First-principles data

1. SnGeS2Se2, germanium-site gallium in a sheet, 25% Ga doping: DFT-PBEsol (remark: doubtful) work function 6.1 eV
2. Nb2TaCN2(010) surface in Immm, no. 71, thickness t = 8.8 Å: r2SCAN+rVV10 work function 3.2 eV
3. Pd2LaGe2(100) surface in I4/mmm, no. 139, thickness t = 6.5 Å: DFT-PBE work function 3.6 eV
4. YAuZn4 in P6/mmm, (11-20) surface, 8.8 Å film: DFT-PBE work function 3.9 eV
5. Mo3W2Ta2(110) surface in C2/m, no. 12, thickness t = 13.1 Å: DFT-PBEsol work function 4.6 eV
6. orthorhombic NiSi(100) surface in Pnma, no. 62, thickness t = 7.7 Å: DFT (LDA) work function 5.1 eV [experimental value: NiSi (Pnma): work function 4.82 eV]
7. PtAs2(001) surface in C2/m, no. 12, thickness t = 16.6 Å: optB88-vdW work function 4.7 eV
8. FeLiAs(100) surface in P4/nmm, no. 129, thickness t = 3.8 Å: DFT-r2SCAN work function 4.4 eV